DFT results

Task: estimate the PBEsol result for HfNbTi2O8 [Pmmm] (+2% biaxial strain in the (001) plane).
Answer: DOS within ~0.4 eV of E_F 0.442 states/eV per atom, E(ε) − E(0) 14.54 meV per atom and mean biaxial stress (tension positive) 10.28 GPa

Q: What does PBE give for Re₃NbS₄Te₄ [R3m, No. 160]?
A: The DOS within ~0.4 eV of E_F is 0.390 states/eV per atom.

Task: estimate the LDA result for Mo4AlS8 [F-43m] (+0.75% biaxial strain in the (001) plane) (remark: doubtful: the average over energy may be far from the value at the Fermi level itself, and can even change the other way).
Answer: DOS within ~0.4 eV of E_F 0.372 states/eV per atom

Task: estimate the PBE+D3 result for BiAsS₂ [P3m1, No. 156] (in the BiAsSe₂ lattice).
Answer: DOS within ~0.4 eV of E_F 0.131 states/eV per atom

Task: estimate the LDA result for Zr5CuPb3 [P63/mcm].
Answer: DOS within ~0.4 eV of E_F 0.793 states/eV per atom

Q: What does PBE give for CoNiO2 [P2/m] (-3% biaxial strain in the (010) plane, other dimensions held) (remark: doubtful: the run may have ended in a false, metastable or unconverged electronic or spin state)?
A: The DOS within ~0.4 eV of E_F is 0.836 states/eV per atom and the E(ε) − E(0) is 25.54 meV per atom.

Q: What does PBEsol give for Ta2InSnS4 [P-6m2] (+0.75% uniaxial strain along [0001])?
A: The DOS within ~0.4 eV of E_F is 0.348 states/eV per atom, the E(ε) − E(0) is 0.517 meV per atom and the uniaxial tensile stress (negative in compression) is 1.134 GPa.

Q: What does LDA give for Zn₃Mn [P4/mmm, No. 123] ((001) plane strained biaxially by +1.6%)?
A: The DOS within ~0.4 eV of E_F is 0.460 states/eV per atom and the highest spin magnetic moment among all atomic sites is 2.670 μ_B.
Measurements on unstrained Zn3Mn (α) find an ordered moment of 2.5 μB (for Mn, neutron diffraction).

Task: estimate the r2SCAN result for Al₄Cu₃Ni₅ [P3m1, No. 156].
Answer: DOS within ~0.4 eV of E_F 0.472 states/eV per atom

Q: What does PBE give for ZnPt₂Se₃ [P3̄m1, No. 164]?
A: The DOS within ~0.4 eV of E_F is 0.141 states/eV per atom.

Q: What does MS2 give for Al₃Ga₃N₄As₂ [Pmm2, No. 25] (uniaxial strain ∥ [010]: -1%)?
A: The DOS within ~0.4 eV of E_F is 0.109 states/eV per atom.

Task: estimate the PBE result for Co2Si [Pnma] (spins alternating (010) planes).
Answer: DOS within ~0.4 eV of E_F 1.038 states/eV per atom, highest spin magnetic moment among all atomic sites 0.000 μ_B and total energy with respect to the ferromagnetically initialised solution 5.46 meV per Co atom

Q: What does rev-vdW-DF2 give for NiO [P4/nmm, No. 129]?
A: The DOS within ~0.4 eV of E_F is 0.948 states/eV per atom.

Q: What does PBE+D3(BJ) give for SnSTe [P3m1, No. 156] (under 6 GPa pressure)?
A: The DOS within ~0.4 eV of E_F is 0.398 states/eV per atom.

Task: estimate the PBE result for AlGaNi₈Y₂ [Cmmm, No. 65] ((010) plane strained biaxially by +1%).
Answer: DOS within ~0.4 eV of E_F 0.670 states/eV per atom

Task: estimate the r2SCAN result for Mo7CrN8 [Cm] (-1.5% biaxial strain in the (001) plane, other dimensions held).
Answer: DOS within ~0.4 eV of E_F 0.408 states/eV per atom

Task: estimate the WC result for Ru₂Ta₄C₃N₃ [P6̄2m, No. 189] (in the Ta₄Nb₂C₃N₃ lattice) (remark: doubtful).
Answer: DOS within ~0.4 eV of E_F 0.562 states/eV per atom

Q: What does r2SCAN give for Al8C3Ge3 [C2/m] (on the lattice of Al8C3Si3)?
A: The DOS within ~0.4 eV of E_F is 0.194 states/eV per atom.

Task: estimate the r2SCAN result for Ti₂GeSi₃ [P2/c, No. 13] (+3% (001) biaxial strain, out-of-plane dimension fixed).
Answer: DOS within ~0.4 eV of E_F 0.351 states/eV per atom, E(ε) − E(0) 23.47 meV per atom and mean biaxial stress (tension positive) 8.096 GPa

Q: What does r2SCAN+rVV10 give for ReV₂WS₈ [Pmm2, No. 25]?
A: The DOS within ~0.4 eV of E_F is 0.258 states/eV per atom.

Q: What does rSCAN give for Al₈CoY₂ [P4/mmm, No. 123] (under 5 GPa pressure)?
A: The DOS within ~0.4 eV of E_F is 0.287 states/eV per atom.

Task: estimate the PBEsol result for SnSi₇C₄Ge₄ [P3m1, No. 156] (under 5 GPa pressure) (remark: doubtful: the cells may differ in a second way, such as a distortion that only some of them made, so their differences needn't come from the stated change).
Answer: DOS within ~0.4 eV of E_F 0.288 states/eV per atom

Task: estimate the r2SCAN+D3(BJ) result for Mo₃NbS₆Se₂ [Pm, No. 6] (remark: doubtful).
Answer: DOS within ~0.4 eV of E_F 0.244 states/eV per atom

Task: estimate the SCAN result for Ni₉PtFeMn [P4mm, No. 99].
Answer: DOS within ~0.4 eV of E_F 0.779 states/eV per atom, spin polarisation near the Fermi level -55.36 % and highest spin magnetic moment among all atomic sites 3.657 μ_B

Task: estimate the LDA result for NbTaV₂O₈ [C2/m, No. 12] ((100) plane strained biaxially by +1.5%).
Answer: DOS within ~0.4 eV of E_F 0.583 states/eV per atom, spin polarisation near the Fermi level 71.22 %, highest spin magnetic moment among all atomic sites 1.494 μ_B, E(ε) − E(0) 3.533 meV per atom and mean biaxial stress (tension positive) 3.714 GPa

Q: What does PBEsol give for NbTa₂N₃ [P3, No. 143]?
A: The DOS within ~0.4 eV of E_F is 0.116 states/eV per atom.

Q: What does optB88-vdW give for Pt₃Ru₃La₂B₄ [P6/mmm, No. 191]?
A: The DOS within ~0.4 eV of E_F is 0.484 states/eV per atom.

Task: estimate the r2SCAN result for MoW₂NbSi₈ [P2/m, No. 10].
Answer: DOS within ~0.4 eV of E_F 0.222 states/eV per atom

Q: What does r2SCAN give for Al₈CuNiIr₂ [C222, No. 21]?
A: The DOS within ~0.4 eV of E_F is 0.395 states/eV per atom.

Task: estimate the PBE result for Mg₁₀GeBi [C2, No. 5] (under 1.5 GPa pressure).
Answer: DOS within ~0.4 eV of E_F 0.435 states/eV per atom

Task: estimate the PBEsol result for MoSeO4 [P2/m] (at 5 GPa).
Answer: DOS within ~0.4 eV of E_F 0.400 states/eV per atom and highest spin magnetic moment among all atomic sites 0.954 μ_B

Q: What does vdW-DF2 give for W₃Ta₃C₅ [Cm, No. 8] (in the Hf₃W₃C₅ lattice)?
A: The DOS within ~0.4 eV of E_F is 0.406 states/eV per atom.